Simulation summary

compound & system & method & remark & result \\
\hline
amorphous HfO2 on amorphous InGaZnO4 & O vacancy (charge 0; 2.4 Å into the amorphous InGaZnO4 from the interface; nearest its centre are In at 1.8 Å, In at 2.4 Å and O at 2.5 Å) in a stack & PBEsol on HSE06 geometries & atoms' shifts narrowly missed their lab check; one small model of the interface; includes a wider rearrangement of the stack; atoms move off their sites & initial-state In 3d XPS shift produced by the defect at a single atomic site 1.8 Å from its center -0.02 eV; initial-state In 3d XPS shift produced by the defect at a single atomic site 2.4 Å from its center 0.19 eV; initial-state O 1s XPS shift produced by the defect at a single atomic site 2.5 Å from its center 0.42 eV; initial-state O 1s XPS shift produced by the defect at a single atomic site 2.8 Å from its center 0.04 eV; initial-state O 1s XPS shift produced by the defect at a single atomic site 2.9 Å from its center -0.13 eV; initial-state O 1s XPS shift produced by the defect at a single atomic site 3.0 Å from its center 0.12 eV \\
amorphous SiO2 on amorphous InGaZnO4 & O vacancy with 2 N in place of 2 O beside it (charge +5; spin moment 1 μB; 1.4 Å into the amorphous InGaZnO4 from the interface; nearest its centre are O at 1.6 Å, O at 2.1 Å and N at 2.1 Å) in a stack & PBEsol on HSE06 geometries & atoms' shifts narrowly missed their lab check; one small model of the interface; includes a wider rearrangement of the stack; an unsure alignment; atoms move off their sites; the defect has rebonded away from its first site & initial-state In 3d XPS shift produced by the defect at a single atomic site 3.0 Å from its center 1.30 eV; initial-state O 1s XPS shift produced by the defect at a single atomic site 3.0 Å from its center 0.43 eV; initial-state Si 2p XPS shift produced by the defect at a single atomic site 3.5 Å from its center 0.13 eV; initial-state O 1s XPS shift produced by the defect at a single atomic site 3.6 Å from its center 0.70 eV; defect-induced O 1s core-level binding energy shift (initial-state approximation, single atom at 3.7 Å from the defect centre, lower-valued of 2 groups there) 0.12 eV; defect-induced O 1s BE shift without final-state effects (one atom 3.7 Å from the defect center, higher signed value of the 2 site types there) 0.46 eV \\
amorphous HfO2/amorphous In2O3 heterostructure & O vacancy with added 2 H (charge +4; 5.2 Å into the amorphous In2O3 from the interface; nearest its centre are O at 1.7 Å, In at 1.8 Å and O at 1.9 Å) in a stack & PBEsol on HSE06 geometries & atoms' shifts narrowly missed their lab check; one small model of the interface; includes a wider rearrangement of the stack; an unsure alignment; the passivant doesn't stay bonded at the defect & defect-induced In 3d BE shift without final-state effects (one atom 3.9 Å from the defect center, higher signed value of the 2 site types there) 0.42 eV; initial-state O 1s XPS shift produced by the defect at a single atomic site 4.1 Å from its center 0.63 eV; initial-state In 3d XPS shift produced by the defect at a single atomic site 4.4 Å from its center 0.21 eV; initial-state In 3d XPS shift produced by the defect at a single atomic site 4.8 Å from its center 0.26 eV; initial-state O 1s XPS shift produced by the defect at a single atomic site 4.9 Å from its center 0.29 eV; initial-state In 3d XPS shift produced by the defect at a single atomic site 5.8 Å from its center 0.11 eV \\
amorphous Al2O3/amorphous InGaZnO4 heterostructure & interstitial O (charge -2; 6.4 Å into the amorphous InGaZnO4 from the interface; nearest its centre are O at 0.0 Å, Ga at 1.9 Å and In at 2.1 Å) in a stack & PBEsol on HSE06 geometries & atoms' shifts narrowly missed their lab check; one small model of the interface; includes a wider rearrangement of the stack & initial-state In 3d XPS shift produced by the defect at a single atomic site 3.1 Å from its center -0.51 eV; initial-state O 1s XPS shift produced by the defect at a single atomic site 3.4 Å from its center -0.21 eV; initial-state In 3d XPS shift produced by the defect at a single atomic site 3.4 Å from its center -0.37 eV \\